First-principles data

Within OFR2, Nb6Mo5Rh intermetallic in Immm (remark: doubtful: it includes the strain energy of another functional's geometry) is found to have a ΔEf of -0.2 eV atom⁻¹.
Hf2S3Te in C2/m was studied in r2SCAN-L (remark: doubtful: it includes the strain energy of another functional's geometry), where its ΔEf equals -1.6 eV atom⁻¹.
cesium copper fluoride (CsCuF3) in I4/mcm was studied in r2SCAN+SOC (remark: doubtful: it includes the strain energy of another functional's geometry), where its ΔEf equals -2.3 eV atom⁻¹.
CuMn2Sn2 in Pmma was studied in GGA-PBEsol, where its ΔEf equals 0.0 eV atom⁻¹.
Within r2SCAN+SOC, yttrium palladium sulfide (Y7Pd2S2) in Imm2 (remark: doubtful: it includes the strain energy of another functional's geometry) is found to have a ΔEf of -1.1 eV atom⁻¹.
cadmium zinc oxide (CdZn3O4) in R-3m was studied in r2SCAN+D3(BJ)-ATM, where its ΔEf equals -1.5 eV atom⁻¹.
mercury zinc sulfide (HgZnS2) in Pmn2_1 was studied in MS1 (remark: doubtful: it includes the strain energy of another functional's geometry), where its ΔEf equals -0.4 eV atom⁻¹.
MgScRhPd intermetallic in F-43m was studied in r²SCAN, where its ΔEf equals -0.9 eV atom⁻¹.
Within r2SCAN+SOC, La6In2Al in P-62m is found to have a ΔEf of -0.4 eV atom⁻¹.
Within optB88-vdW, TiSe2 in Fd-3m (remark: doubtful: it includes the strain energy of another functional's geometry) is found to have a ΔEf of -1.2 eV atom⁻¹.
Within HSE, Ca2Pd2Bi intermetallic in C2/c (remark: doubtful: it includes the strain energy of another functional's geometry) is found to have a ΔEf of -0.9 eV atom⁻¹.
Within MACE-MPA-0 (machine-learned potential), barium lead copper oxide (BaPbCu4O4) in I-4m2 is found to have a ΔEf of -1.1 eV atom⁻¹.
Within PET-OMat-S (machine-learned potential), indium gallium aluminum nitride (In2GaAl3N6) in Pm is found to have a ΔEf of -0.7 eV atom⁻¹.
Within MACE-MPA-0 (machine-learned potential), Fe2PtCo5Ni intermetallic in Cm is found to have a ΔEf of 0.0 eV atom⁻¹.
lanthanum aluminum oxide (LaAl3O6) in C2/c was studied in r2SCAN+D3(BJ)-ATM, where its ΔEf equals -3.4 eV atom⁻¹.
TaVCrCo intermetallic in I4/mmm was studied in r²SCAN (remark: doubtful), where its ΔEf equals -0.1 eV atom⁻¹.
Within MACE-MPA-0 (machine-learned potential), MnFe3Ni2 in C2/m is found to have a ΔEf of 0.0 eV atom⁻¹.
Na2ScO6I in R-3 was studied in GGA-PBEsol, where its ΔEf equals -1.7 eV atom⁻¹.
An ultrathin sheet of CuAsO2 in P-1 (layer number N = 1) was studied in MS1 (remark: doubtful: it includes the strain energy of another functional's geometry), where its ΔEf equals -0.8 eV atom⁻¹.
TaNbCrRu intermetallic in P4mm was studied in HSE (remark: doubtful: it includes the strain energy of another functional's geometry), where its ΔEf equals -0.2 eV atom⁻¹.
Within r2SCAN+rVV10, Ni7As2Te in I4/mmm (remark: doubtful: it includes the strain energy of another functional's geometry) is found to have a ΔEf of -0.1 eV atom⁻¹.
AuCsTe2Se in C2/c was studied in DFT-LDA (remark: doubtful: it includes the strain energy of another functional's geometry), where its ΔEf equals -0.4 eV atom⁻¹.
When InTe (I4/mcm) is measured, the formation enthalpy is -17.2 kcal/mol (298 K). Within MACE-MPA-0 (machine-learned potential), InTe (indium(II) telluride) in I4/mcm is found to have a ΔEf of -0.3 eV atom⁻¹.
Measurements on U2N3 (Ia-3) find a formation enthalpy of -169.4 kcal/mol (298 K, dissociation pressure). U2N3 (diuranium trinitride) in P-3m1 was studied in SevenNet-l3i5 (machine-learned potential), where its ΔEf equals -1.4 eV atom⁻¹.
Within mBEEF, MoTi2Ge2Si4 in C222 (remark: doubtful: it includes the strain energy of another functional's geometry) is found to have a ΔEf of -0.4 eV atom⁻¹.
ScSeS in P-1 was studied in AM05 (remark: doubtful: it includes the strain energy of another functional's geometry), where its ΔEf equals -1.6 eV atom⁻¹.
HgCdLi2Cs2Se4 in C222 was studied in PET-OMAD-S (machine-learned potential), where its ΔEf equals -1.0 eV atom⁻¹.
Within HSE, NiAg2Cu4 intermetallic in Cm is found to have a ΔEf of 0.1 eV atom⁻¹.
Within GGA-PBEsol, Al4Ga6ScYN12 in C2 (remark: doubtful: it relaxed to a cell whose proportions differ from the given one's by over 8%) is found to have a ΔEf of -1.0 eV atom⁻¹.
Within r²SCAN, In2PAs in Cm is found to have a ΔEf of -0.4 eV atom⁻¹.
lutetium scandium manganese carbide (LuScMn4C4) in F222 was studied in GGA-PBEsol, where its ΔEf equals -0.4 eV atom⁻¹.
SnSi3Ge2C2 in Pm was studied in PET-OMat-S (machine-learned potential), where its ΔEf equals 0.5 eV atom⁻¹.